Simulation summary

| Crystal | Symmetry | Functional | Remark | Mean Cr spin moment together with the spin it induces in its surroundings [μB] |
|---|---|---|---|---|
| Cr2Sm2C3 | C2/m, monoclinic | r²SCAN | With all its spins parallel, the crystal lies 12 meV per spin above this order in r2SCAN, which is far more than in the model. So its spins don't follow the model, and none of these values can be relied on | 0.83 |